Calculated properties

With r²SCAN, we obtain for tetragonal Zn2AgIr (space group #123) (remark: metallic, and in good metals electrons carry most of the heat) a B/G ratio of 2.84, a vl of 4.12 km/s, a shear wave velocity of 2.02 km/s, an average speed of sound of 2.27 km/s, a Debye temperature (ΘD) of 276 K and a κ_min of 0.76 W/m·K.

Calculations on monoclinic Al2NiLa8 (space group #12) with r²SCAN yield a ⟨V_Bader⟩(La) of 29.3 Å³, a ⟨V_Bader⟩(Ni) of 26.1 Å³ and a ⟨V_Bader⟩(Al) of 35.0 Å³.

Calculations on monoclinic UCuSr2O6 (space group #12) with r²SCAN yield a calculated minimum direct band gap of 1.39 eV and a calculated band gap in the presence of spin-orbit coupling of 1.26 eV.

Calculations on Sc2CoAu (space group P4/mmm) with r²SCAN yield a magnetization M of 0.00 μ_B/atom.

Calculations on tetragonal In3CuMg12 (space group #123) with r²SCAN yield a density of states at the Fermi energy of 0.36 per eV per atom.

Calculations on orthorhombic Ga2RhLa (space group #63) with r²SCAN yield an electric field gradient Vzz at La of 9.41 ×10²¹ V/m², an asymmetry parameter η of the La EFG tensor of 0.12, a magnitude of e²qQ/h at the La site of 46.9 MHz, a max. NQR freq. (La) of 10.0 MHz, an electric field gradient Vzz at Rh of 13.0 ×10²¹ V/m² and an asymmetry parameter η of the Rh EFG tensor of 0.28.

With r²SCAN, we obtain for orthorhombic In2PtBa (space group #63) a cell volume per atom of 27.1 Å^3/atom.

With r²SCAN, we obtain for HfCo5 (space group Cmmm) a D(EF) with spin-orbit interaction of 0.63 per eV per atom and a cohesive energy with SOC of 4.92 eV atom⁻¹.